Within r²SCAN molecular dynamics, the recoil ejection of Hf from the surface of monoclinic HfO2(-111), initially bare, with O replaced by 2 Br at 3.1 per nm² (0 K, 1.31 nm² cell, Hf kicked outward along the normal, 5 Hf-O and 2 Hf-Br bonds to the surface, 2.43 Å below the topmost atom) (remark: not checked against measurements; may be off, as the trajectory didn't conserve energy well; it passes close to another atom) is found to have a recoil ejection threshold for Hf leaving as HfBr2O of 17.4 eV.